{"compound": "As1 Bi4 Ga3 In2", "space_group": "R3m", "system": "in the In2Al3AsBi4 lattice", "method": "DFT (PBEsol)", "remark": "without LO-TO splitting", "maximum zone-center phonon frequency (no LO-TO splitting) [cm^-1]": 199}